First-principles data

As2 Sn1 Zn1 (R3m) by r2SCAN -> lowest optical phonon at the zone centre (negative if imaginary) 49.29 cm⁻¹, mean lattice thermal conductivity at 300 K 14.32 W/(m K), lattice thermal conductivity across the c axis at 300 K 16.90 W/(m K), lattice thermal conductivity along the c axis at 300 K 9.157 W/(m K), mean lattice thermal conductivity at 300 K with a single isotope of each element 14.74 W/(m K) [measured: As2 Sn1 Zn1 (I-42d): thermal conductivity = 7.4 W/(m K) (298 K); As2 Sn1 Zn1 (chalcopyrite, I-42d): thermal conductivity = 15 W/(m K) (300 K)]